Simulation summary

According to DFT (r2SCAN), the 119Sn Mössbauer spectrum of AgBa4Sn (C2/c) has a Sn Mössbauer ΔEQ of -0.56 mm/s, a Sn-site Vzz of 6.68 ×10²¹ V/m² and an EFG asymmetry parameter η at the Sn site of 0.20.
According to DFT (r2SCAN), BCMn2Zr (Cmcm) has an asymptotic Curie temperature of -125 K.
According to DFT (r2SCAN), CaGeMgO4 olivine has a hole Fröhlich coupling constant of 6.08.
At the r2SCAN+rVV10 with HSE06 band edges level, cubic CdTe (110) with a tetragonal BaTiO3 (110) overlayer shows a ΔEv (film relative to the substrate) of -1.95 eV and a ΔEc (film relative to the substrate) of 0.04 eV.
According to DFT (r2SCAN), AuPtRh2Sc4 (R-3m) has an abs(CQ) for Au of 20.3 MHz and a highest ν_NQR(Au) of 10.2 MHz.
At the DFT (r2SCAN) level, CoCr2V3 (P4/mmm) shows an A^U of 0.55.
According to r2SCAN with HSE06 band edges, the F(O) defect in CN2OSn2 (Pccn) has a charge-state transition level (−1/+1) under the CBM of 0.18 eV.
According to r2SCAN with spin–orbit coupling, negative charge carriers (e⁻) in SZn (P3m1) has a thermopower at 600 K for a doping level of 1e+19 cm⁻³ of -188 μV/K and a thermopower at 600 K for a doping level of 1e+20 cm⁻³ of -60 μV/K.
According to DFT (r2SCAN), Mg14ZrCu (Amm2) has an electron population outside the atomic regions per formula unit of 1.16.
According to DFT (r2SCAN), the 193Ir Mössbauer spectrum of In3Ir2Y2Zr (Amm2) has an Ir Mössbauer ΔEQ of 4.45 mm/s, an Ir-site Vzz of 27.2 ×10²¹ V/m² and an EFG asymmetry parameter η at the Ir site of 0.62.
According to r2SCAN with spin–orbit coupling, Ruddlesden–Popper Fe2La2O7Sr (I4/mmm) has a MAE per unit volume of -0.17 MJ/m³ and an E_MCA of -0.083 meV per magnetic atom.
According to r2SCAN with HSE06 band edges, the Mn(Zn) defect in GaInO4Zn (Cmcm) (at the chemical potential limit most favorable to the defect) has a defect formation energy at mid-gap of -0.01 eV.
According to r2SCAN with spin–orbit coupling, FeIr9Mn2 (P4/mmm) has a MAE per unit volume of -7.91 MJ/m³ and an E_MCA of -2.7 meV per magnetic atom.
At the r2SCAN+U level, CoNiO6Te2 (C2) shows an rms displacement of Te along the a axis at 298 K of 0.087 Å, a u_rms(Te) along b at 298 K of 0.093 Å, an rms thermal displacement of Te atoms parallel to c at 298 K of 0.103 Å, an rms displacement of O along the a axis at 298 K of 0.106 Å, a u_rms(O) along b at 298 K of 0.118 Å and an rms thermal displacement of O atoms parallel to c at 298 K of 0.115 Å.
According to DFT (r2SCAN), Ir2PdZn8 (Cmmm) has an Ir-site Vzz of -7.47 ×10²¹ V/m², an EFG asymmetry parameter η at the Ir site of 0.99, an abs(CQ) for Ir of 147 MHz and a highest ν_NQR(Ir) of 84.8 MHz.
According to DFT (r2SCAN), Ir2Ni2P3Y2 (I-4m2) has an Ir-site Vzz of 1.98 ×10²¹ V/m², an EFG asymmetry parameter η at the Ir site of 0.26, an abs(CQ) for Ir of 39.0 MHz and a highest ν_NQR(Ir) of 19.7 MHz.